Calculations on ordered AlAs₀.₂Sb₀.₈ in No. 160 (shear strain of +0.75% between the [0001] and [11-20] directions) with TASK yield a calculated smallest direct gap of 1.623 eV. With HSE12, we obtain for Sc₈Si₅C in No. 82 a density of states N(E) averaged over approximately EF ± 0.4 eV of 0.255 states/eV per atom. Calculations on ordered Cs₁.₅Li₁.₅P in No. 166 (at the lattice parameters of Cs₃Li₃As₂) with r²SCAN+D3(BJ)-ATM yield a calculated VBM–CBM gap of 1.63 eV. With GGA-PBEsol, we obtain for the hafnium titanium nitride Hf₂TiN₃ in No. 139 a calculated VBM–CBM gap of 0.00 eV. Calculations on the cesium tin oxide Cs₂Sn₂O₃ in No. 166 with r²SCAN+rVV10 yield a harmonic average of the effective mass of holes over crystal directions of 0.238 m_0. With DFT-LDA, we obtain for eta-AuSn₄ in No. 68 (under uniaxial strain of +1.6% in the [001] direction) a calculated VBM–CBM gap of 0.00 eV. Calculations on PbGeSi₄ in No. 8 with PET-OMat-S (machine-learned potential) yield a formation energy from the elements of 0.18 eV per atom. Calculations on the cesium gallium telluride CsGaTe₂ in No. 15 (at the lattice parameters of CsGaSe₂) with GGA-PBEsol yield a calculated smallest direct gap of 1.076 eV.